Computed values

HSE run on Mo_S defect in a free-standing 2H-WS₂ monolayer (remark: such values missed their lab check) finished: transition level above valence band (+1/0) = 0.41 eV, transition level below conduction band (+1/0) = 1.96 eV, transition level relative to the vacuum level (+1/0) = -5.71 eV, transition level above valence band (0/-1) = 1.73 eV, transition level below conduction band (0/-1) = 0.64 eV, transition level relative to the vacuum level (0/-1) = -4.39 eV
LAK + defect scattering theory run on Ru₂Si (space group Pnma, #62), Cᵢ (remark: not checked against measurements) finished: residual resistivity in the dilute limit (averaged over directions) = 24.4 μΩ cm per at.%
ωB97X-D3(BJ) run on gaseous GeEt3, name: triethylgermanium finished: zero-point energy = 5.362 eV
GGA-PBEsol run on lanthanum-doped ZrO₂, monoclinic P21/c polymorph, 18.8% cation-site substitution, 4.69% of O sites vacant as compensation, cell and ions relaxed to zero stress, single Zr₂₆La₆O₆₁ SQS cell finished: mean static permittivity (at fixed strain) = 22.1, lowest principal static permittivity (at fixed strain) = 19.5, middle principal static permittivity (at fixed strain) = 22.6, highest principal static permittivity (at fixed strain) = 24.3
detailed balance with unit sticking on r²SCAN+rVV10//rev-vdW-DF2 run on Al(CH₃)₃_ads on tungsten (110) (remark: the same calculation in rev-vdW-DF2 missed its lab check on binding energies; some starts fell apart, so it may be short-lived) finished: log10 of the desorption rate constant in s⁻¹ (200 °C) = -5.1, log10 of the desorption rate constant in s⁻¹ (300 °C) = -0.9, log10 of the desorption rate constant in s⁻¹ (400 °C) = 2.1
r²SCAN run on MoSi₂ (space group I4/mmm, #139), Geᵢ (remark: not checked against measurements; may not be converged with the cell's size; a lower, disordered structure isn't counted; it pushes an atom of Si off its site) finished: solution energy (against bulk Ge) = 6.11 eV
r²SCAN+rVV10 run on carbon-doped oxide (SiCOH) with one CH3 for every three Si (amorphous Si₃₀C₁₀O₅₅H₃₀ model), reaction Si-CH3 + HF → Si-F + CH4 of one molecule with one Si-CH3 bond, reactant state with the molecule at one bond selected as typical: 1.83 Å long, 3 O and 1 C on the attacked Si, 3 H and 1 Si on the outgoing C, whose other bonds lie at 110°, 110° and 112° to it (remark: the glass is a bond-switching model) finished: Bader charge of the attacked Si = 3.16 e, Bader charge of the leaving C = -0.82 e, Bader charge of the molecule's F = -0.80 e, Bader charge of the transferred H = 0.75 e
r²SCAN+rVV10 run on bare GaN(0001)-2×2 surface with Ga adatoms, reaction C3H8(g) → CH(CH3)2* + H* (dissociative adsorption; CH(CH3)2 goes to the Ga rest atom and H to the Ga adatom) at an adatom and the nearest rest atom (bare Ga and bare Ga), A = 1.05 nm² per surface cell finished: zero-point correction to the activation barrier (from the adsorbed state) = -0.19 eV, zero-point correction to the transition-state energy (relative to the separated reactants) = -0.19 eV, zero-point correction to the adsorption energy before reaction = 0.01 eV, zero-point correction to the reaction energy (from the separated reactants to the product) = -0.09 eV
LC-ωPBE-D3(BJ)/SMD//B3LYP-D4 run on aqueous cleavage of the Si-O bond of Si(CH2NH2)(OH)2-OSiH3 (a cluster model of a low-k film or a silane's monolayer) by HF, 3 added explicit waters, c(etchant) = 1 mol/L, along the associative path (remark: this method missed its lab check) finished: Gibbs energy barrier at 25 °C (largest rise from the reactants or any minimum reached first) = 54.1 kJ/mol, log10 of the Eyring rate per bond in s⁻¹ (25 °C, 1 mol/L of etchant) = 3.3
GGA-PBEsol run on Zr adatom on the Si/Zr-terminated (111) surface of CrB-type ZrSi, most stable termination, unreconstructed (remark: not checked against measurements; uses lower magnetic states in which it wasn't relaxed) finished: effective formation energy (against the bulk, stoichiometric crystal at 300 °C) = 2.65 eV
HSE06 ΔSCF on r²SCAN geometries run on cassiterite (O₂Sn), Nb_{Sn}, charge +1, atom: Sn with 6 O at 2.04 to 2.12 Å, 3.2 Å from the defect (remark: such values missed their lab check, which had only other elements) finished: core-level Sn 3d binding-energy shift (relative to the perfect crystal) = 0.52 eV
RPA@PBEsol//r²SCAN+rVV10 run on SiH₄ on the siloxane-terminated α-quartz SiO₂(0001) surface, adsorbed as the whole molecule, 0.70 per square nanometre (remark: not checked against measurements) finished: adsorption energy (negative if bound) = -0.12 eV
RPBE//r²SCAN+rVV10 run on six-coordinated surface site of GaF₃(011̄2), reaction Ga* + 3 F* → Ga vacancy + GaF3(g) at a top Ga atom (originally bonded to 6 F), surface area of 2.01 nm² per cell (remark: not checked against measurements) finished: desorption energy of the etch product = 2.06 eV
LDA run on wurtzite AlN co-doped with Zn (16.7% of cation sites) and Hf (16.7% of cation sites), (0001) growth plane, +1% biaxial strain, one quasi-random Al₃₂Zn₈Hf₈N₄₈ simulation cell, free of domain walls (remark: not checked against measurements) finished: piezoelectric constant e33 = 2.65 C/m², piezoelectric constant e31 = -0.68 C/m², piezoelectric constant e15 = -0.27 C/m², piezoelectric constant e31,f of a clamped film = -2.16 C/m²
HSE06+rVV10 on r²SCAN+rVV10 geometries run on one Ga atom on free-standing monolayer h-BN with a single B vacancy whose 3 rim atoms are replaced by O (remark: the same calculation in r2SCAN+rVV10 missed its lab check) finished: binding energy (at its deepest site, against the free atom, positive if bound) = 0.42 eV, energy relative to the free atom (at the transition state for passing through) = 2.90 eV, energy relative to an adatom on the pristine sheet (at its deepest site) = -0.11 eV, energy relative to an adatom on the pristine sheet (at the transition state for passing through) = 3.21 eV
transition-state theory on rev-vdW-DF2//r²SCAN+rVV10 run on a-Si₃N₄ surface bearing 4.3 NH₂ groups and 4.3 NH groups per nm², reaction N-H* + HfCp(NMe2)3 → N-Hf(C5H5)(NMe2)2* + HNMe2 (HfCp(NMe2)3 = (cyclopentadienyl)tris(dimethylamido)hafnium) at a full inhibitor layer of acetylacetone (enol) (bound by Hacac + NH2* → C5H7O2* + NH3; 3.4 per nm²), surface cell area 1.16 nm², p = 10 Pa (remark: not checked against measurements; from a constrained structure, not a true saddle; its edge-sharing tetrahedra may be unusually reactive; one patch of a glass that a learned potential made; the final products' energy is unknown; the slab has a lower form; with estimated vibrations) finished: log10 of the net rate per site in s⁻¹, ignoring competing reactions (150 °C) = -92.0, log10 of the net rate per site in s⁻¹, ignoring competing reactions (250 °C) = -75.3, log10 of the net rate per site in s⁻¹, ignoring competing reactions (350 °C) = -63.9
RPBE-D3//r²SCAN+rVV10 run on benzene adsorbed on hydroxylated monoclinic HfO2(-111), with 2.3 terminal OH and 2.3 bridging OH per nm², adsorbed as the whole molecule, 0.76 per square nanometre (remark: not checked against measurements) finished: adsorption energy (negative if bound) = -0.64 eV
HSE run on InP, Bi_{In} finished: distance from the Bi atom to its nearest neighbour, P (charge +2) = 2.61 Å, displacement of the Bi atom from the lattice site (charge +2) = 0.03 Å, distance from the Bi atom to its nearest neighbour, P (charge +1) = 2.66 Å, displacement of the Bi atom from the lattice site (charge +1) = 0.03 Å, distance from the Bi atom to its nearest neighbour, P (charge 0) = 2.68 Å, displacement of the Bi atom from the lattice site (charge 0) = 0.18 Å
PBE0-D3(BJ)//ωB97X-D3(BJ) run on fragmentation of an isolated SiH₃OO molecule into O₂⁻ and SiH₃ upon electron attachment, parent molecule: silylperoxyl radical (remark: not checked against measurements) finished: thermochemical threshold energy at 0 K = 1.60 eV
transition-state theory on r²SCAN+rVV10 run on Cu2O(100) with 5.6 bridging OH per nm² (a model of copper's native oxide), reaction [C4H12NSi]* + Ru(tmm)(CO)3 → [C4H12NSi]Ru(tmm)(CO)2* + CO (Ru(tmm)(CO)3 = tricarbonyl(trimethylenemethane)ruthenium) at a full inhibitor layer of bis(dimethylamino)dimethylsilane (bound by SiMe2(NMe2)2 + H* → SiC4H12N* + C2H7N; 1.4 per nm²), less one molecule per cell,, 1.43 nm² cell, gas at 10 Pa (remark: not checked against measurements; an unconfirmed saddle; with estimated vibrations) finished: log10 of the net rate per site in s⁻¹, ignoring competing reactions (150 °C) = -19.0, log10 of the net rate per site in s⁻¹, ignoring competing reactions (250 °C) = -15.5, log10 of the net rate per site in s⁻¹, ignoring competing reactions (350 °C) = -13.1
r²SCAN run on a-In-Ga-O (cation ratio In:Ga = 3:1), In atom (bonded to 5 O and 1 H; to 6 O without the defect; 2.36 Å from the defect) at an O vacancy holding one H (charge -1; as H on metal; the missing O was bonded to 3 In and 1 Ga; nearest metals Ga at 1.3 Å, In at 1.7 Å, In at 2.6 Å, In at 2.6 Å and In at 3.7 Å) (remark: not checked against measurements; a learned potential made the glass; metals trap two of the electrons, and in HSE06 such forms are almost never as stable as charge +1; without the cell's charged background, about 0.2 eV higher per unit of positive charge; with the core hole its sign may differ) finished: initial-state In 1s binding-energy shift (relative to its element's mean in the defect-free film) = -0.02 eV, initial-state In 1s binding-energy shift (relative to the same atom without the defect) = 0.26 eV
rev-vdW-DF2 run on loss of the last ligand from Al(N(CH₃)₂)* to form Al* and N(CH₃)₂* on Mo(110) (remark: this method puts whole depositions too far uphill) finished: reaction energy (each species adsorbed separately) = -0.15 eV
HSE06 ΔSCF on r²SCAN+rVV10 geometries run on bare (101̄0) face of AlN, surface Al atom (bonded to 3 N, and to C of the adsorbate; 0.1 Å below the adsorbate-free surface's top heavy atom) beside the adsorbed product of the step SiMe3(NMe2) → SiMe3* + NMe2*, surface concentration Γ = 1.08 nm⁻² (remark: its lab check passed, but had no case like this; its calibration, in a metal, may not carry over; the product may have lower forms) finished: core-level Al 2p3/2 binding energy (from the vacuum level of the adsorbate-free surface, calibrated to one measured line) = 78.11 eV
optB88-vdW//rev-vdW-DF2 run on CH₂CNC_ads on iridium (111) (remark: the same calculation in rev-vdW-DF2 missed its lab check) finished: formation energy (against CH4(g), NH3(g) and H2(g)) = 4.27 eV